Q: What does r2SCAN with HSE06 band edges give for Zn on In's site in spinel ZnIn2O4 [Fd-3m] (in the growth that favours it most)?
A: The ΔEf(q = 0) with the Fermi energy at the VBM is 1.58 eV and the ΔEf(q = -1) with the Fermi energy at the VBM is 2.88 eV.